First-principles data

r2SCAN gives PrPd3Be2 (P6/mmm) a bulk modulus of 134 GPa.